DFT results

[r2SCAN and HSE06] Dy3FeGaS7 [P63]: highest infrared-active longitudinal optical mode frequency = 405 cm⁻¹
[r2SCAN+rVV10] tetragonal TiP2S8 [#118], T = 600 K: median mean free path (MFP) of heat-conducting phonons = 13 nm, median speed of heat-carrying phonons = 1.8 km s⁻¹, τ_median of heat-conducting phonons = 5.3 ps
[r2SCAN] orthorhombic ScNiSi [#62]: superconducting gap Δ = 0.022 meV, London magnetic penetration depth = 68 nm, SC coherence length (ξ) = 2700 nm, γ (with electron-phonon mass enhancement) = 4.2 mJ/(K² mol of formula units), electronic density of states N(E_F) for both spin directions = 0.43 per eV per atom, unscreened plasma frequency = 3.4 eV
[r2SCAN] monoclinic Cs2HPO4·2H2O [#14]: avg. on-site spring constant k of Cs = 36 N/m, avg. on-site spring constant k of H = 242 N/m, avg. on-site spring constant k of P = 1005 N/m, avg. on-site spring constant k of O = 402 N/m
[r2SCAN + SOC] orthorhombic Sr4(CN2)N2 [#62] (remark: The undoped crystal's own electrons and holes change the coefficient by 10 μV/K or more up to 10¹⁸ per cm³ at 900 K, and the second set's often at heavier doping and lower temperature too. Those values hang on the gap, and on giving electrons and holes the same relaxation time. r2SCAN usually makes a gap too narrow. HSE06 gives these bands a gap of 2.14 eV; The holes are so heavy that they may hop rather than move in bands, which the calculation assumes): undoped conductivity σ divided by scattering time τ at 900 K = 0.0010 ×10¹⁸ per Ω m s
[r2SCAN] monoclinic Ca2MgTeO6 [#14], T = 600 K: cutoff frequency for 50% of the phonon heat transport = 81 cm⁻¹, cutoff frequency for 90% of the phonon heat transport = 206 cm⁻¹
[HSE06 + SOC] tetragonal BaSi2P2 [#105], n-type conduction: Seebeck coefficient at room temperature and a carrier concentration of 1e+18 cm⁻³ = -554 μV/K, Seebeck coefficient at room temperature and a carrier concentration of 1e+19 cm⁻³ = -358 μV/K, Seebeck coefficient at room temperature and a carrier concentration of 1e+20 cm⁻³ = -180 μV/K, Seebeck coefficient at room temperature and a carrier concentration of 1e+21 cm⁻³ = -45 μV/K
[HSE06 + SOC] GaGeF5 [Immm], holes: Seebeck coefficient at 900 K and a carrier concentration of 1e+18 cm⁻³ = 786 μV/K, Seebeck coefficient at 900 K and a carrier concentration of 1e+19 cm⁻³ = 587 μV/K, Seebeck coefficient at 900 K and a carrier concentration of 1e+20 cm⁻³ = 389 μV/K, Seebeck coefficient at 900 K and a carrier concentration of 1e+21 cm⁻³ = 193 μV/K